Computed values

Ga-site-doped GaAs (F-43m) with 6.9×10²⁰ Sc atoms per cm³ (3.12% of that sublattice), without spin-orbit coupling, periodic arrangement of neutral dopant atoms, undoped bulk r2SCAN cell dimensions
functional: DFT (r2SCAN)
remark: not checked against measurements
conduction band velocity normalized to the undoped band's at the level one electron per dopant would reach (corrected for the dopant array's band folding): 0.87
conduction-band unfolding weight at the nominal Fermi energy for one electron per impurity: 67 %
projection of the conduction band onto Sc atoms at the Fermi energy for one electron per dopant atom: 12 %
conduction-band character from the original atom on the dopant site before substitution, at the one-electron-per-dopant Fermi level: 1.9 %

alpha-Al2O3 in R-3c, Be on Al's site, net spin 3 μB at charge +2 and 2 μB at charge +1
functional: DD-r²SCAN + one-dimensional multiphonon theory with HSE06 coupling
remark: the spin is unsure; the carrier changes its orbital on the way; such values missed their lab check badly, and real capture can be far faster
hole capture cross-section σ_p at 300 K via direct multiphonon emission, defect charge q = +1 before capture: 2.2e-17 cm²

wurtzite AlN in P63mc, Mo on Al's site, net spin 0 μB at charge +3 and 1 μB at charge +2
functional: HISS
remark: such values missed their lab check
ΔE_rel at q = +3, initial geometry q = +2: 0.87 eV
S (q = +3, from the q = +2 geometry): 12
effective mode energy in charge state +3, one-dimensional +3/+2 configuration coordinate: 65 meV
ΔE_rel at q = +2, initial geometry q = +3: 0.87 eV
S (q = +2, from the q = +3 geometry): 12
effective mode energy in charge state +2, one-dimensional +3/+2 configuration coordinate: 63 meV

polar orthorhombic Hf0.5Zr0.5O2(111) thin film (space group Pca2_1) with platinum (111) top and bottom electrodes shorted together, 6 cation planes thick, ordered alloy, fcc Pt strained to fit the film, abrupt single-domain model, polarization counted from cubic fluorite, with 1/2 O removed and 1/2 N added for each outermost cation at its top interface, polarized toward the top interface
functional: PBEsol on r²SCAN+rVV10 geometries
remark: not checked against measurements; an electrode reconstructed
out-of-plane electric field E_film (negative if opposed to the polarization P): -1.2 MV/cm

bare MgO (100) substrate, F atom (bonded to Cl, and to Mg of the surface; one of 2 alike) of intact adsorbed ClF3, surface coverage 0.71 nm⁻²
functional: PBEsol ΔSCF on r²SCAN+rVV10 geometries
remark: not checked against measurements; at best metastable, as a reacted form is lower; less sure, as electrons probably drifted into a level that the hole pulls down
F 1s core-level shift vs. gas-phase ClF3 (F bonded to Cl, F–Cl bond length 1.71 Å): -3.30 eV

vacant O site near the interface of SiO2 on 4H-SiC (0001) and (000-1), 5.6 Å into the amorphous SiO2 from interface 2, the C face, (000-1), of 4H-SiC against SiO2, total charge 0, reaction: Si-Si + a free H atom → Si• + H-Si, or a bridge of H
functional: LC-ωPBE
remark: one path at one site in one model; not checked against measurements
initial-state energy referenced to the neutral site and a free hydrogen atom: 0.05 eV
energy of the TS with respect to the neutral site alone and an isolated hydrogen atom: 0.22 eV
final-state total energy relative to the neutral site and atomic H in vacuum: -1.05 eV

(2×2)-O_fcc/Ir(111) at θ_O = 0.25, O atom (in C4CrO4; bonded to C; one of 3 alike) of reacted Cr(CO)6 (split into C4CrO4 (on Ir), CO2 (with O from the slab, with no bond to the surface) and CO (on Ir)), surface coverage 0.98 nm⁻²
functional: RPBE ΔSCF on r²SCAN+rVV10 geometries
remark: not checked against measurements; other products may be lower
BE(O 1s) + Φ(adsorbate-free surface) − BE(O 1s, O bonded to C in Cr(CO)6 gas): -2.22 eV

rutile TiO2 in P42/mnm, Re on Ti's site, net spin 2 μB at charge +1 and 3 μB at charge 0, in a metastable form at charge +1
functional: DD-r²SCAN + one-dimensional multiphonon theory with HSE06 coupling
remark: the carrier changes its orbital on the way; depends on the cell's size; the host also self-traps holes; from an extrapolated curve; such values missed their lab check badly, and real capture can be far faster
hole capture cross-section σ_p at 300 K via direct multiphonon emission, defect charge q = 0 before capture: 2e-21 cm²

HfO2 in Pca21, Al on Hf's site next to Y on Hf's site, charge -1, spin 1/2, about C1 symmetry, nucleus: O with 2 Hf at 2.05 to 2.09 Å and 1 Y at 2.13 Å, 2.93 Å from the atom with the most spin
functional: r²SCAN on HSE06 geometries
remark: this charge is never the stable one; the electron may be partly the host's own
site spin magnetisation (Voronoi-cell integration): 0.023 electrons

reaction Mo(C6H6)2* + O* → Mo(C6H6)* + cyclo[CH(O)CHCHCHCHCH]* on Mo(321)
functional: optB88-vdW//rev-vdW-DF2
remark: the same calculation in rev-vdW-DF2 missed its lab check; an adsorbate's ring lies on the surface, and has nearly left its metal; the barrier may be far too high, as the path may not begin at the reactant's lowest pose; only an estimate, as no saddle converged
activation barrier from reactants adsorbed at infinite separation: 2.48 eV

OH-terminated α-cristobalite SiO2(101) with 4.9 single Si-OH groups per nm², band of the rock of CH2 bonded to C and N (mixed with the rock of CH2 bonded to two C; the highest in wavenumber of 4 such; one mode per cell) at the reacting site after the step O-H* + SiMe3(NC4H8) → O-SiMe2(NC4H8)* + CH4, in-plane cell area of 1.6 nm²
functional: rev-vdW-DF2
remark: such values missed their lab check in r2SCAN+rVV10; the product may have lower forms
harmonic frequency: 1075 cm-1

ZnTe in F-43m, Al on Zn's site, charge +1, no free-carrier scattering
functional: r²SCAN + T-matrix and Boltzmann transport
remark: this method missed its lab check on dopants that give free carriers; the defect's scattering is probably a little low
lattice thermal conductivity at 300 K for a defect concentration of 1 × 10¹⁷ cm⁻³: 18.1 W/m-K
phonon heat conductivity for 1 × 10¹⁸ defects per cubic centimetre at 300 K: 18.1 W/m-K
phonon contribution to the thermal conductivity at 300 K with 1 × 10¹⁹ defects per cm³: 17.9 W/m-K
lattice thermal conductivity (LTC) with 1 × 10^20 defects/cm^3 at T = 300 K: 16.3 W/m-K
κ_L at 300 K with 1 × 10²¹ defects/cm³: 10.6 W/m-K